r2SCAN with half a core hole predicts that an O atom (of a hydroxyl; neighbours Ga at 1.89 Å (which has 4 O), Zn at 2.02 Å (4 O); H at 0.973 Å; 0.97 Å from the defect) at interstitial H (charge +1; as a hydroxyl; nearest metals Ga at 2.4 Å, Zn at 2.5 Å, Ga at 2.7 Å, Ga at 3.4 Å and Zn at 3.5 Å) in amorphous InGaZnO4 of low density (5.24 g/cm³) (1 eV broadening, energy scale calibrated to ZnO's measured peak) (remark: not checked against measurements; a learned potential made the glass) has an O K-edge XANES peak height (absolute cross section, peak 1 of 2) of 1.58 Mb and an oxygen K-edge photoabsorption cross section at peak 2 of 2 of 0.56 Mb.